{"compound": "gaseous Rh(C12H21Si)(C5H11Si)2 (C12H21Si has SMILES Cc1c(C)c([Si](C)(C)C)[c-](C)c1C, C5H11Si has SMILES [CH-]=C[Si](C)(C)C)", "system": "from the crystalline phase in P212121 with Z_prim = 4", "method": "r²SCAN on an unrelaxed geometry taken from a crystal", "energy difference E(S = 0) minus E(S = 1) [kJ mol⁻¹]": 123}